DFT results

- CH3C(C)CC(CH)CH3_ads on ruthenium (10-11): rev-vdW-DF2 q_Bader(ads) -1.10 e, ΔΦ_ads at an area of 0.93 nm² per adsorbate -0.87 eV, highest-frequency harmonic mode of the adsorbate 3033 cm^-1